Calculated properties

## Ba2CuGa (space group R3m), (0001) surface
RPBE results
Ead of N using RPBE: -0.25 eV

## RuCoO₄ (space group #65)
r²SCAN results
volume: 9 Å³/atom

## Cu₃PSe₂S₂ (space group #31)
r²SCAN results
mass density: 4.92 g/cc
signed distance to the hull of all other phases (positive above): 19 meV atom⁻¹
cohesive energy Ec: 3.52 eV atom⁻¹

## In₂CdSiAs₄ (space group #121), Ni atom occupying an In lattice site
the study of a defect (r2SCAN+rVV10, against HSE06's band edges) results
defect formation energy for a midgap Fermi level, minimized over the allowed atomic chemical potentials: 1.66 eV

## ordered Mg₀.₈Zn₀.₂Se (space group #160)
HSE06 results
calculated band gap Eg: 3.0 eV

## CrBi₁₄O₂₄ (space group #1)
r²SCAN results
volume: 17 Å³/atom

## Sc₂TeS₂ (space group #70)
the study of doping limits (r2SCAN, against HSE06's band edges) results
p-type Fermi level limit above Ev: -0.35 eV
n-type doping limit below the conduction band minimum: -0.39 eV

## Ru₃Ca₂O₈ (space group #12), ion: O, by: vacancy, directions: 1
a learned potential (on structures that it relaxed and DFT didn't) results
activation energy for oxygen migration by the vacancy mechanism along the most favourable path, from a machine-learned interatomic potential: 1.10 eV

## WCd₃Hg₈Te₁₂ (space group #1)
r2SCAN+rVV10 results
mass density: 7.30 g/cc
signed distance to the hull of all other phases (positive above): 137 meV atom⁻¹
cohesive energy Ec: 2.12 eV atom⁻¹
density of states at the Fermi energy: 0.17 per eV per atom

## Sc₃Tl₂Te₆ (space group #12)
r²SCAN results
G-modulus: 15 GPa
Young's modulus (Y): 39 GPa

## RhCrTi₂ (space group #123)
r²SCAN results
mass density: 7.24 g/cc
signed distance to the hull of all other phases (positive above): 30 meV atom⁻¹
cohesive energy Ec: 5.03 eV atom⁻¹
density of states at the Fermi energy: 0.49 per eV per atom

## Fe₂Bi₅O₁₂ (space group #12)
r²SCAN results
highest magnetic moment on any atom: 3.44 Bohr magnetons
Js: 0.00 T
energy by which FM order is favored over the best competing order: -15 meV per magnetic atom